Calculated properties

3C-SiC (space group F-43m), interstitial Si, 3C polytype, charge +3, spin 1/2, about C3v symmetry, nucleus: Si with 4 C at 1.81 to 2.01 Å and 1 Si at 2.40 Å, 2.4 Å from the atom with the most spin, mean of 3 alike; HSE06 hybrid DFT (remark: the cell is far too small for this state; the isotropic part lacks core polarization); weakest principal silicon-29 hyperfine coupling -3.15 MHz; ²⁹Si A-tensor principal component of second-largest magnitude -3.15 MHz; largest-magnitude principal component of A(²⁹Si) -11.5 MHz
amorphous phase of In-Ga-Zn-O with 1:4:1 cation stoichiometry, Ga atom (bonded to 4 O at 1.81 to 1.89 Å) (the lower in coupling of 2 such), defect-free, melt-quenched sample 8; HSE06 on r2SCAN geometries (remark: such values missed their lab check; a learned potential made the glass); quadrupole interaction constant C_Q of the ⁷¹Ga nucleus -23.3 MHz
Pd substituted for one Ti atom 0.2 Å below the TiN(100) surface; RPBE on rescaled rev-vdW-DF2 geometries (remark: the same calculation in rev-vdW-DF2 missed its lab check on pure metals); Pd_Ti defect formation energy with chemical potentials from solid Pd and solid Ti 4.39 eV; seg. energy (ref. like site at depth 4.2 Å, negative favors this site) -1.52 eV
tetragonal NbP (space group I4₁md, no. 109), substrate-free layer, 0.66 nm thick, parallel to the (112) plane, asymmetric slab of 6 atomic layers, ordered H adlayer of 3.4 atoms/nm² on the Nb-terminated top surface, T = 300 K, transport along [11-1]; PBEsol on rescaled r2SCAN geometries (remark: not checked against measurements); width-normalised ballistic conductance for a chemical potential shift of -0.2 eV 1.99 G₀/nm; width-normalised ballistic conductance for a chemical potential shift of -0.1 eV 2.28 G₀/nm; width-normalised ballistic conductance for a chemical potential shift of +0.1 eV 2.74 G₀/nm; width-normalised ballistic conductance for a chemical potential shift of +0.2 eV 2.32 G₀/nm
a-InGaZnO₄ terminated by OH at an areal density of 6.9 nm⁻², band of the antisymmetric W-F stretch of F bonded to W (one mode per cell) at the reacting site before the step O-H* + O-WF5* → (O)2WF4* + HF (earlier: WF6 binds at O-H and loses F as HF), supercell cross-section 1.2 nm²; rev-vdW-DF2 (remark: not checked against measurements; one small patch, and a learned potential made the glass); I_IR per cell (E ⊥ surface) 6.7 km/mol
hexagonal MoP (space group P-6m2, no. 187), iron-on-molybdenum substitution; PBEsol on r2SCAN geometries (remark: not checked against measurements); dissolution energy of Fe with elemental bulk Fe and Mo as reference states 1.17 eV
fluorinated rutile SnO₂(110) (9.3 F/nm²), reaction Sn* + 4 F* + DME(g) → Sn vacancy + SnF4(DME)(g) (DME = 1,2-dimethoxyethane) at a top Sn atom (originally bonded to 5 O and 1 F), 1.29 nm^2 surface supercell; r2SCAN+rVV10 (remark: not checked against measurements; sensitive to the slab's thickness); ΔE_overall per atom removed 4.26 eV
zinc-blende GaAs (space group F-43m), As on Ga's site next to Ga on As's site, charge -1, spin 1/2, about C3v symmetry, nucleus: Ga with 3 Ga at 2.39 Å and 1 As at 2.49 Å, part of the defect, 4.03 Å from the atom with the most spin; HSE06 hybrid DFT (remark: this charge is never the stable one; the isotropic part lacks core polarization); principal value of A(⁶⁹Ga) closest to zero -1.68 MHz; intermediate-magnitude principal value of the ⁶⁹Ga hyperfine tensor -29.8 MHz; ⁶⁹Ga principal hyperfine coupling constant (largest in magnitude) -29.8 MHz
decomposition of surface-bound CCO to surface-bound C2 and O on Mo(321) already carrying 18.9 O adatoms per nm², cell cross-section 1.11 nm^2; harmonic transition-state theory on rev-vdW-DF2 (remark: this method missed its lab check on clean surfaces' barriers; the surface itself rearranges; the layer rearranges into a lower form than its reference; an adsorbed state may be short-lived; the layer has a lower arrangement that the search missed; the barrier may be too high, as the path starts above the reactants' lowest state; counts from the reactant's rearranged layer; the top may be too high, as its layer is in a higher form than the reactant's; may include a further rebuilding of the surface); log10 of the rate constant of the forward reaction in s⁻¹ at 200 °C -24.4; log10 of the rate constant of the forward reaction in s⁻¹ at 300 °C -18.1; log10 of the rate constant of the forward reaction in s⁻¹ at 400 °C -13.7
the reaction Ru(chd)(CO)3* → Ru(cyclo[CH2CHCHCHCHCH])(CO)3* + H* on Ru(10-15) precovered with 5.9 NH per nm², 1.69 nm² cell, chd: 1,3-cyclohexadiene; RPBE//rev-vdW-DF2 (remark: the layer rearranges into a higher form than its reference, and a lower one may exist; an adsorbed state may be short-lived; the search may have missed a lower arrangement of the layer; DFT didn't follow the whole path); E_TS − E_IS, with the adsorbed reactant as initial state 1.60 eV
hexagonal WC (space group P-6m2, no. 187), palladium-on-carbon substitution, chemical potentials bounded by the elemental phases or spontaneous vacancy formation, competing compounds not considered; PBEsol on r2SCAN geometries (remark: not checked against measurements); Pd impurity formation energy in the W-rich limit, referenced to bulk Pd 7.44 eV; Pd impurity formation energy in the C-rich limit, referenced to bulk Pd 7.93 eV
the reaction Ir(CH2CHCH2)3* → Ir(CH2CHCH2)2(CH2CHCH)* + H* on Ir(111) precovered with 3.1 CH2CHCH2 per nm², 1.61 nm² cell; r2SCAN+rVV10//rev-vdW-DF2 (remark: the same calculation in rev-vdW-DF2 missed its lab check on clean surfaces' barriers; the barrier may be far too high, as the path may not begin at the reactant's lowest pose; the clean surface was searched harder than the layer; it binds differently on the clean surface); E_TS(covered) − E_TS(clean), both relative to the gas phase 0.89 eV
bcc Ta, defect pair of cobalt on a lattice site and a tantalum vacancy, at the global minimum of its migration energy profile; RPBE; m_loc (solute) 0.0 μB; difference in total spin moment between the defective and perfect supercells, M(defect) − M(perfect) 0.0 μB
otherwise H-covered Si(110), band of the scissor of GeH2 bonded to Ge and Si (one mode per cell) at the reacting site after the step Ge2H6(g) → Ge2H5* + H* (at two bonded surface atoms (bare Si and bare Si)), 1.3 nm² cell; r2SCAN+rVV10 (remark: not checked against measurements; the product may have lower forms); I_IR per cell (E ⊥ surface) 6.4 km/mol
heavily selenium-doped AlP (F-43m, 1.5×10²¹ dopant atoms/cm³ on 6.25% of the phosphorus sites), regularly spaced neutral dopants, constrained to the pristine r2SCAN cell, no SO coupling; HSE06 on r2SCAN geometries (remark: not checked against measurements); folding-corrected band slope dE/dk at the Fermi surface relative to the undoped band's 1.04; spectral weight retained by the unfolded band at E_F 91 %; Se-derived fraction of the band at the Fermi level E_F 4.0 %; replaced-atom character of the undoped band at the Fermi surface 2.6 %
fluorinated α-Al₂O₃(0001) with 15.3×10¹⁴ bridging F/cm², after adsorbing 5.8×10¹⁴ HF/cm², 1.37 nm^2 surface supercell; HSE06//r2SCAN+rVV10 (remark: a rebuilt layer, which a real surface needn't reach); VBM of the upper half of the slab vs. vacuum -8.71 eV; conduction band minimum of the slab's upper half relative to vacuum -1.17 eV
Pd at the Σ7 symmetric tilt GB with (321) boundary plane and [-111] rotation axis in fcc Cu, solute coverage of one atom per 0.96 nm²; r2SCAN meta-GGA (remark: this method missed its lab check); segregation energy at the most stable site, relative to a substitutional site in bulk Cu (negative = favorable segregation) -0.31 eV
Ge-O cleavage reaction in the wet etch of Ge silicate by aqueous OH⁻ (model cluster GeF₃-OSi(OH)₃), 1 M etchant, 3 more waters treated explicitly, associative channel; r2SCAN-D4/SMD//B3LYP-D4 (remark: this method missed its lab check; the change with temperature is unreliable); decadic logarithm of the Eyring–Polanyi rate per bond in s⁻¹ at 80 °C with etchant at 1 mol dm⁻³ 8.1
otherwise H-covered Si0.75Ge0.25(001)-2×1, band of the antisymmetric deformation of SiH3 bonded to Si (4 modes per cell) at the reacting site after the step Si2H6(g) → SiH3* + SiH3* (at the two atoms of one dimer (bare Si and bare Si)), 2.4 nm² cell; DFT (PBEsol) (remark: not checked against measurements; the product may have lower forms); I_IR per cell (E ⊥ surface) 3.1 km/mol
α-cristobalite SiO₂(101) surface with 4.9 single silanol groups per nm², band of the rock of CH3 bonded to Si (the highest in wavenumber of 3 such; 3 modes per cell) at the reacting site before the step O-SiMe3* + AlMe2(OiPr) → O-AlMe(OiPr)* + SiMe4 (earlier: SiMe3(NMe2) binds at O-H and loses NMe2 as HNMe2), supercell cross-section 1.6 nm²; DFT (PBEsol) (remark: not checked against measurements); I_IR per cell (E ⊥ surface) 41 km/mol
rearranged form of amorphous Si3N4 with F and NH, one impact of a neutral 25 eV Ne atom, incident along the normal, on a line that passes 1.77 Å from H 0.7 Å above the top and 1.30 Å from N at the top, slab at 0 K, depths below the host's highest atom, negative above it; r2SCAN molecular dynamics (remark: one trajectory, not a mean; a learned potential made the glass); potential energy gain after 0.8 fs 0.01 eV; potential energy gain after 5 fs 0.11 eV; potential energy gain after 9.3 fs 0.95 eV; potential energy gain after 13.7 fs 4.15 eV; potential energy gain after 18.6 fs 7.64 eV; potential energy gain after 23.5 fs 12.88 eV
the gas-phase ion-pair formation e⁻ + HfBr(NMe2) → HfBr⁻ + NMe2⁺ (rearranged) + e⁻; PBE0-D3(BJ)//ωB97X-D3(BJ) (remark: not checked against measurements; the spin-orbit correction may lower a closed shell slightly too much); 0 K thermochemical threshold energy 9.27 eV
CF2 adsorbed on bare Nb(110), coverage 0.81 per nm², intact; vdW-DF2 (remark: at best metastable, as a reacted form is lower in r2SCAN+rVV10); shortest bond from adsorbate C to surface Nb 2.16 Å
Zr substituting for Al at the Σ5 (210)[001] symmetric tilt grain boundary in CsCl-type NiAl, one Zr atom per 0.37 nm² of boundary, pulled along its normal at 0 K with the lateral lattice held, 88-site bicrystal 5.7 Å across at its narrowest with boundaries 14 Å apart, strain counted from the clean bicrystal's length, tension positive; r2SCAN meta-GGA; normal stress at 0% strain -2.0 GPa; normal stress at 3% strain 5.3 GPa; normal stress at 6% strain 10.5 GPa; normal stress at 9% strain 14.7 GPa; normal stress at 12% strain 18.0 GPa; normal stress at 13.5% strain 18.7 GPa
gaseous Fe(CO)3(py), name: tricarbonyl(pyridine)iron; B2GP-PLYP-D3(BJ)//ωB97X-D3(BJ) (remark: not checked against measurements; spin-contaminated); ionization energy without geometry relaxation 6.50 eV; VEA 0.25 eV; EA_adiab 0.63 eV; vertical electron detachment energy of the anion 0.66 eV
proton bound to O at the head-to-tail 90° domain wall on (011) in polar orthorhombic (Pca21) Hf0.5Zr0.5O2, a twin that exchanges b and c, by the operation (a,c,b), cations ordered in planes that alternate along a, charge +1, defect at (0.25, 0.75, 0.75) of the non-polar parent's cell, 3-fold O site, one defect per 75 Å² of wall; r2SCAN+rVV10 (remark: not checked against measurements; the periodic cell distorts the wall's potential step; uncorrected for its images' field, which can attract the wall); abs(E_domain 1 − E_domain 2) of the defect 0.000 eV
metal-insulator-metal stack (amorphous HfO₂, TiN(001) electrodes, O excess of 5.2 atoms/nm²), Ti atom (bonded to 5 N at 2.00 to 2.13 Å and 1 F at 2.17 Å; bonded to the added F; 4.1 Å into the electrode from the electrode's other outer plane) at interstitial F (2.3 Å into the electrode from the electrode's outer plane) in a stack; r2SCAN meta-GGA (remark: one small model of the interface; the stack has a lower, rebuilt form; includes a wider rearrangement of the stack; atoms move off their sites; a lower structure may be missing); titanium net charge from Bader partitioning of the ground-state density 1.80 e
HfO2 (space group Pca21), W on Hf's site, net spin 1 μB at charge -3 and 0 μB at charge -4; HISS (remark: this method missed its lab check); (-3/-4) thermodynamic transition level above the valence band edge 6.30 eV; (-3/-4) thermodynamic transition level below the conduction band edge 0.67 eV
reaction Rh(acac)(cod)* → Rh(acac)* + cod* on Rh(111) precovered with 15.9 Zn per nm², 1.57 nm² cell, acac: acetylacetonate, cod: 1,5-cyclooctadiene; r2SCAN+rVV10//rev-vdW-DF2 (remark: the same calculation in rev-vdW-DF2 missed its lab check on clean surfaces' barriers; the clean surface's value is doubtful; only an estimate, as no saddle converged; the slab's lower magnetic state isn't used; it binds differently on the clean surface); E_TS(covered) − E_TS(clean), both relative to the gas phase 2.17 eV
vacant O site near the interface of (001)-oriented monoclinic ZrO₂ on amorphous SiO₂, 0.6 Å deep in the a-SiO₂ layer measured from interface 2, bonded to 1 Si and 1 Zr; HSE06 hybrid DFT (remark: one site in one model; this method missed its lab check); CTL (0/-1) relative to the m-ZrO₂ VBM 4.94 eV; thermodynamic transition level (0/-1) below the monoclinic ZrO₂ CBM 0.26 eV; (0/-1) charge transition level above the VBM of amorphous SiO₂ 5.57 eV; E_CBM(a-SiO₂) − ε(0/-1) 1.90 eV
orthorhombic Si₂N₂O (space group Cmc2₁, no. 36), nickel-on-silicon substitution, charge -1, spin 3/2, about C1 symmetry, nucleus: O with 2 Si at 1.62 to 1.63 Å, 4.33 Å from the atom with the most spin; HSE06 hybrid DFT; oxygen-17 hyperfine interaction tensor eigenvalue closest to zero -0.33 MHz; ¹⁷O principal hyperfine coupling constant (middle by magnitude) -0.42 MHz; ¹⁷O principal hyperfine coupling constant (largest in magnitude) -1.68 MHz; core-polarization contribution to the ¹⁷O isotropic hyperfine coupling constant 0.30 MHz
the gas-phase reaction Hf(CH3O)(MeCp)2(CH3) + cyclo[OSiH2OSiH2] → Hf(OSiH2OSiH2(cyclo[C(CH3)CHCHCHCH]))(CH3O)(MeCp)(CH3), second reactant: a molecular model of a siloxane ring of two Si; surface modeled: silica; ωB97X-D3(BJ); entropy of reaction at 298 K and 1 bar -137.7 J/(mol K); zero-point vibrational energy contribution to the heat of reaction -1.4 kJ mol⁻¹